Computed values

Crystal & Symmetry & Case & Method & Remark & Result \\
\hline
CF2 adsorbed on fluorinated bixbyite In2O3(111), with 3.4 bridging F per nm² & - & coverage 0.56 per nm², reacted: split into CF (on O) and F (on In), 1 C-F bond opened & RPBE-D3//r2SCAN+rVV10 & not checked against measurements; electrons probably enter the slab's conduction band, so it's sensitive to the cell and method; other products may be lower & reactive adsorption energy E_ads vs. gas-phase adsorbate (more negative = stronger binding) -2.63 eV \\
initially bare Si(100), with buckled dimers (p(2×2)), then modified (added F: 1.7 per nm²) & - & recoil ejection of SiF from the surface, kick along the outward normal to the group SiF as a whole, which has 3 Si-Si bonds to the surface and whose Si lies 1.51 Å below the highest atom, 1.18 nm² cell at 0 K, one trajectory after a recoil of 8.285 eV & r2SCAN molecular dynamics & - & potential energy change at 9.08 fs 0.97 eV; potential energy change at 19.01 fs 2.86 eV; potential energy change at 30.87 fs 4.33 eV; potential energy change at 45.36 fs 5.01 eV; potential energy change at 61.03 fs 5.48 eV; potential energy change at 80.77 fs 5.96 eV \\
AlHBr(a) → AlH(a) + Br(a) on Al3Sc(111)-Al/Sc & - & - & harmonic transition-state theory on RPBE//rev-vdW-DF2 & - & log10 of the forward rate constant in s⁻¹ at 200 °C 9.1; log10 of the forward rate constant in s⁻¹ at 300 °C 9.8; log10 of the forward rate constant in s⁻¹ at 400 °C 10.2; common logarithm of the rate constant of the back reaction in s⁻¹ per site, at 300 °C and unit coverages 10.5 \\
NH2- and NH-covered beta-phase Si3N4(0001) (6.0 and 6.0 per nm², respectively) & - & Cl atom (bonded to Sn; accepting 2 H bonds from N; one of 4 alike) of intact adsorbed SnCl4, at a coverage of 0.67/nm² & PBEsol ΔSCF on r2SCAN+rVV10 geometries & its lab check passed, but had no case like this & EB(Cl 2p3/2) (adsorbate-free surface E_vac = 0, calibrated to one experimental line) 202.76 eV \\
gaseous HfI4⁻ & - & doublet, anion of: hafnium tetraiodide & ωB97X-D3(BJ) & - & Hf Hirshfeld charge 0.21 e; q_Hirshfeld per I atom -0.30 e; Hirshfeld spin on Hf 0.79; Hirshfeld spin population on each I atom 0.05 \\
borosilicate glass with a 4:15 molar ratio of boron to silicon (model composition Si30B8O72) & - & reaction B-O + NH3 → B-NH2 + H-O of one molecule with one B-O bond, at a representative 1.36 Å B–O bond, attacked B coordinated by 3 O, leaving O by 1 B and 1 Si, B–O–Si angle 143° & r2SCAN+rVV10 & this method missed its lab check on reaction energies; the glass is a bond-switching model & Gibbs energy of reaction ΔrG (25 °C, all partial pressures 1 bar) 0.74 eV; Gibbs energy of reaction ΔrG (400 °C, all partial pressures 1 bar) 1.36 eV; Gibbs energy of reaction ΔrG (900 °C, all partial pressures 1 bar) 2.14 eV \\
incoming Si atom adsorbed on Ir(111) with 7.8 Si per nm² already on the surface & - & supercell area of 1.03 nm² & optB88-vdW//rev-vdW-DF2 & the same calculation in rev-vdW-DF2 missed its lab check on clean surfaces & E_f (vs. SiH4(g), H2(g)) -0.57 eV; adsorption energy difference from the bare surface (positive if weaker) 0.91 eV \\
bare (0001) face of cobalt & - & butylphosphonic acid adsorbed, surface cell area 1.47 nm² & transition-state theory on optB88-vdW//r2SCAN+rVV10 & not checked against measurements & activation energy for molecular desorption from the Arrhenius equation at 250 °C 1.32 eV; log10 of the rate coefficient for molecular desorption in s⁻¹ at 150 °C 3.5; log10 of the rate coefficient for molecular desorption in s⁻¹ at 250 °C 6.5; log10 of the rate coefficient for molecular desorption in s⁻¹ at 350 °C 8.5; log10 of the rate coefficient for molecular desorption in s⁻¹ at 450 °C 10.0 \\
monoclinic HfO2 & P21/c & C on O's site, on the O site with 3 Hf neighbours at a mean 2.08 Å, net spin 0 μB at charge +4 and 1 μB at charge +3, in a metastable form at charge +4 & HSE & it has rearranged away from the named sites; such values missed their lab check & free-to-bound emission linewidth at 0 K (electron capture in charge state +4) 0.55 eV \\
gaseous PO2F⁺ & - & doublet, cation of: fluorodioxophosphorus & ωB97X-D3(BJ) & - & minimum center–ligand bond length r(P–O) 1.427 angstrom; longest centre–ligand distance r_max(P–O) 1.546 angstrom; distance between P and F 1.489 angstrom; smallest fluorine–phosphorus–oxygen angle 108 deg; θ_max(F–P–O) 128 deg; θ_O-P-O 124 deg \\
amorphous InGaZnO_x (In/Ga/Zn molar ratio 4/2/3) & - & O atom (bonded to 1 In, 2 Ga and 1 Zn; to 1 In and 2 Ga without the defect; 3.06 Å from the defect) at an O vacancy (charge +2; the missing O was bonded to 1 In, 1 Ga and 1 Zn; nearest metals Zn at 2.0 Å, Ga at 2.5 Å, In at 2.5 Å, Zn at 3.2 Å and Ga at 3.6 Å) & r²SCAN & such values missed their lab check; a learned potential made the glass & C_Q(¹⁷O) 2.15 MHz; electric-field-gradient (EFG) asymmetry η 0.47 \\
W & Im-3m & free-standing 0.6 nm diameter [110] nanowire, 8 atoms per repeat & PBEsol on rescaled r2SCAN geometries & this method missed its lab check on elements' work functions & WF 4.27 eV \\
reaction of HBr with GaCl2(NH2)(H2O) in water to give NH3 and GaBrCl2(H2O) & - & 1 M in pure H2O, no dissociation, no explicit solvent waters & ωB97M-V/C-PCM//B3LYP-D4 & checked against only a few measurements & Gibbs free energy change for the reaction at 25 °C -8.2 kJ mol⁻¹ \\
C15 Ir2Sc & - & geometry optimized at the r²SCAN level & r2SCAN + Boltzmann transport with a constant mean free path & this method missed its lab check; the lattice has imaginary phonons at 295 K in one or more functionals; the mean Hall coefficient's sign depends on the scattering that is assumed & weak-field ordinary Hall coefficient at 295 K 4.86 ×10⁻¹⁰ m³/C \\
gas-phase reaction Ag(hfac)(C2H4) → Ag(hfac) + C2H4 & - & hfac: hexafluoroacetylacetonato & a collision-limit estimate on r2SCAN-D4//PBE0-D3(BJ) & not checked against measurements & log₁₀ of the upper-bound high-pressure-limit rate coefficient in s⁻¹ at 200 °C 2.9; log₁₀ of the upper-bound high-pressure-limit rate coefficient in s⁻¹ at 300 °C 5.5; log₁₀ of the upper-bound high-pressure-limit rate coefficient in s⁻¹ at 400 °C 7.4 \\
amorphous SiO2 with 4.1 OH/nm² & - & reaction HCOOH → O2CH* + H* (by O-H scission, opening one of the surface's Si-O bonds), 1.45 nm² supercell, gas pressure 10 Pa & transition-state theory on optB88-vdW//r2SCAN+rVV10 & r2SCAN+rVV10 missed its lab check on sticking probabilities; a lower path may exist; one patch of a glass that a learned potential made; the product can fall back, so it assumes a further step that takes 1 s; the slab has a lower form; with estimated vibrations & log₁₀ of the net reaction rate per surface site (s⁻¹) at 150 °C, side reactions ignored -4.4; log₁₀ of the net reaction rate per surface site (s⁻¹) at 250 °C, side reactions ignored -4.3; log₁₀ of the net reaction rate per surface site (s⁻¹) at 350 °C, side reactions ignored -5.9; log₁₀ of the net reaction rate per surface site (s⁻¹) at 450 °C, side reactions ignored -7.1 \\